[LDA] layered Ruddlesden-Popper perovskite Sr4Hf3O10, stress-free P21/c crystal, undistorted RP cell directions, a no longer than b (remark: the same calculation in PBEsol on the r2SCAN+rVV10 structure missed its lab check; the Ruddlesden-Popper cell can't hold tilts that may lower it): ε∞ along a = 4.30, high-frequency dielectric constant along b = 4.30, optical-frequency dielectric constant for E ∥ c = 4.27
[PBEsol on r2SCAN+rVV10 geometries] LaYO3 with the perovskite structure, Pnma structure fully optimized at 0 GPa, pseudocubic axes chosen so that a ≤ b ≤ c (remark: this method missed its lab check): ε∞ along a = 4.73, high-frequency dielectric constant along b = 4.73, optical-frequency dielectric constant for E ∥ c = 4.49
[PBEsol on r2SCAN+rVV10 geometries] anatase TiO2 with 1 Ga for Ti and 1 Cl for O in 16 formula units, lowest arrangement found, stress-free, space group P1, the ideal anatase cell's axes a ≤ b (remark: this method missed its lab check): ε∞ along a = 6.64, high-frequency dielectric constant along b = 6.56, optical-frequency dielectric constant for E ∥ c = 6.08
[LDA] rutile TiO2 with 2 Ti replaced by Mg and 2 oxygen vacancies in a supercell of 8 formula units, lowest-energy configuration found, relaxed to zero stress, space group P1, parent rutile axes with a ≤ b (remark: the same calculation in PBEsol on the r2SCAN+rVV10 structure missed its lab check; the rutile cell is probably only metastable): ε∞ along a = 5.12, high-frequency dielectric constant along b = 5.24, optical-frequency dielectric constant for E ∥ c = 5.36
[PBEsol on r2SCAN+rVV10 geometries] anatase TiO2 with 2 La for Ti and 2 F for O in 8 formula units, lowest arrangement found, stress-free, space group P-1, the ideal anatase cell's axes a ≤ b (remark: this method missed its lab check; the anatase cell is partly reconstructed): ε∞ along a = 5.08, high-frequency dielectric constant along b = 5.61, optical-frequency dielectric constant for E ∥ c = 5.38
[PBEsol on r2SCAN+rVV10 geometries] perovskite SrTiO3 with 1 In for Ti and 1 Nb for Ti in 4 formula units, lowest arrangement found, stress-free, space group P1, pseudocubic axes a ≤ b ≤ c (remark: this method missed its lab check): ε∞ along a = 5.27, high-frequency dielectric constant along b = 5.28, optical-frequency dielectric constant for E ∥ c = 5.33
[GGA-PBEsol] rutile TiO2 with 1 Ba_Ti and 1 V_O per 12-f.u. cell, lowest-energy configuration found, relaxed to zero stress, space group P1, parent rutile axes with a ≤ b (remark: the same calculation in PBEsol on the r2SCAN+rVV10 structure missed its lab check; the rutile cell is probably only metastable; the rutile cell is partly reconstructed; the rutile cell can't hold a distortion that may lower it): ε∞ along a = 6.15, high-frequency dielectric constant along b = 6.25, optical-frequency dielectric constant for E ∥ c = 7.17
[LDA] rutile TiO2 with 4 Ti replaced by Al and 2 oxygen vacancies in a supercell of 12 formula units, one quasi-random cell, stress-free, space group Pm, the ideal rutile cell's axes a ≤ b (remark: the same calculation in PBEsol on the r2SCAN+rVV10 structure missed its lab check): ε∞ along a = 5.38, high-frequency dielectric constant along b = 5.38, optical-frequency dielectric constant for E ∥ c = 6.07